Simulation summary

At the PET-OMAD-S (machine-learned potential) level, ScAlN2 in P3m1 shows an enthalpy of formation of -1.55 eV atom⁻¹. At the PET-OMat-S (machine-learned potential) level, PtCu2 in P-3m1 shows an enthalpy of formation of -0.11 eV atom⁻¹. At the PBE level, Tl4SnS4 in P-43m shows an enthalpy of formation of -0.32 eV atom⁻¹. At the PBE level, CaAl2HfO6 in R32 shows an enthalpy of formation of -3.00 eV atom⁻¹.